DFT results

According to DD-r2SCAN, an interstitial As atom in Si (spin state with total moment 0 μB for defect charge +3 and 1 μB for defect charge +2) (remark: the same atoms are lower as another defect; it has rearranged away from the named sites; one charge is never the lowest (negative U); such values missed their lab check) has a vertical emission energy for radiative electron capture at charge state +3 of 0.72 eV and a vertical optical transition energy for hole ionization at q = +3 of 0.43 eV. According to DD-r2SCAN, a defect pair of an interstitial H atom and substitutional N on the O site in monoclinic HfO2 in #14 (oxygen site having 4 hafnium neighbours, mean distance 2.20 Å, excess of spin-up over spin-down worth 1 μB at charge -1 and 0 μB at charge -2, charge -1 relaxed to a metastable form) (remark: one charge is never the lowest (negative U); the pair isn't bound at some charges; such values missed their lab check) has a vertical emission energy for radiative electron capture at charge state -1 of 1.16 eV and a vertical optical transition energy for electron ionization at q = -2 of 5.01 eV. According to HISS, an interstitial H atom in alpha-Al2O3 in #167 (spin state with total moment 1 μB for defect charge 0 and 0 μB for defect charge -1) (remark: one charge is never the lowest (negative U); such values missed their lab check) has a vertical emission energy for radiative electron capture at charge state 0 of 1.24 eV, a vertical optical transition energy for electron ionization at q = -1 of 6.61 eV, a vertical photoluminescence energy for hole capture at charge -1 of 2.83 eV and a vertical optical transition energy for hole ionization at q = 0 of 8.20 eV. According to HSE06 hybrid DFT, substitutional Pd on the Ga site in GaN (spin state with total moment 3 μB for defect charge 0 and 2 μB for defect charge -1) (remark: such energies were too low in their lab check) has a vertical emission energy for radiative electron capture at charge state 0 of 0.70 eV, a vertical optical transition energy for electron ionization at q = -1 of 1.66 eV, a vertical photoluminescence energy for hole capture at charge -1 of 1.55 eV and a vertical optical transition energy for hole ionization at q = 0 of 2.51 eV.